According to DD-RSH-CAM, SSe$_{2}$Y$_{2}$ in #166 (using the Bi$_{2}$SSe$_{2}$ cell parameters) has a computed smallest direct gap of 3.445 eV.
According to r2SCAN, Li3BaSr2P3 in R32 has a static permittivity of 19.4.
At the PET-MAD-S 1.6 (machine-learned potential) level, P$_{4}$SeTa$_{4}$Te$_{3}$ in #5 shows a volume of 19.1 Å³ per atom.
According to rVV10, Cl$_{6}$LiMn in #12 has an energy of formation of -1.12 eV per atom.